Experiment gives MoO2Cl2 (phase not stated) a formation enthalpy of -171.4 kcal/mol (298 K). At the r2SCAN+rVV10 level, MoO2Cl2 (Fmm2) shows a formation energy of -1.66 eV per atom.
In experiments on NbO2 (I41/a), the formation enthalpy is -190 kcal/mol, or -2.746 eV/atom (298 K). At the r2SCAN+D4 level, NbO2 (P2_1/c) shows a formation energy of -2.83 eV per atom.
According to r²SCAN, W2CoNiSi2 (Ama2) has a formation energy of -0.39 eV per atom.
According to r2SCAN+rVV10, KRu4P4 (Cmmm) has a formation energy of -0.50 eV per atom.
At the HSE level, CrV2SbO8 (C2/m) shows a formation energy of -2.20 eV per atom.
According to r²SCAN, Mn3GaN (P4/mmm) has a formation energy of -0.39 eV per atom.
According to r2SCAN+rVV10, MnSb4Se7 (C2/m) has a formation energy of -0.38 eV per atom.
According to r²SCAN, YAu2Si2 (I4/mmm) has a formation energy of -0.60 eV per atom.
According to r²SCAN, Rb2KAgH5 (I4/mcm) has a formation energy of -0.06 eV per atom.
At the r²SCAN level, NaGdSe2 (R-3m) shows a formation energy of -1.96 eV per atom.
According to GGA-PBE, Li4Sc5Pd4 (I4/mmm) has a formation energy of -0.52 eV per atom.
According to r²SCAN, Co2Cu (P-3m1) has a formation energy of 0.05 eV per atom.
At the HSE level, KCo2F6 (F-43m) shows a formation energy of -2.51 eV per atom.
At the r2SCAN+U level, CoB2O4 (Imm2) shows a formation energy of -2.27 eV per atom.
At the r²SCAN level, SrCu2Mn2S4 (P2/m) shows a formation energy of -1.06 eV per atom.
At the r2SCAN+U level, LiNi2MnO6 (C2) shows a formation energy of -1.38 eV per atom.
Measurements on Li2Se (Fm-3m) find a formation enthalpy of -420.1 kJ/mol (298 K). According to r2SCAN+rVV10, antifluorite Li2Se has a formation energy of -1.42 eV per atom.
According to r²SCAN, LiTaIr2 (Fm-3m) has a formation energy of -0.68 eV per atom.
At the r2SCAN+U level, Fe2CrO3F3 (P-3) shows a formation energy of -2.25 eV per atom.
At the r2SCAN+rVV10 level, UNI2 (Immm) shows a formation energy of -1.14 eV per atom.
According to r²SCAN, Zr3Ir2Si (Fd-3m) has a formation energy of -0.90 eV per atom.
At the r²SCAN level, Gd3CoAl3Ge2 (P-62m) shows a formation energy of -0.72 eV per atom.
Experiment gives TlF (Pbcm) a formation enthalpy of -325 kJ/mol (298 K). At the r2SCAN+rVV10 level, TlF (Pbcm) shows a formation energy of -1.89 eV per atom.
According to r²SCAN, BaSr2IrO5 (Immm) has a formation energy of -2.37 eV per atom.